Simulation summary

| formula | symmetry | case | expt. | method | remark | result |
|---|---|---|---|---|---|---|
| Mo₃Mn₅ | No. 123 | - | - | MVS | doubtful | magnetization M 1.2 Bohr magnetons per atom |
| C₂H₈BrNOGe | No. 2 | at p = 4.5 GPa | - | r²SCAN+rVV10 | - | mean atomic volume 9 Å³ per atom |
| MgSn₂O₃ | No. 12 | - | - | HSE06+D3 | - | computed minimum vertical band gap 2.824 eV; hole conductivity effective mass (directional harmonic mean) 1.182 m_0 |
| SnS₂ | No. 166 | - | SnS2 (CdI2 type, P-3m1): smallest direct gap 2.88 eV (single crystal, forbidden direct transitions, optical absorption) | RS-DDH | doubtful: the k-mesh, or the interpolation on it, may be too coarse | computed minimum vertical band gap 2.940 eV |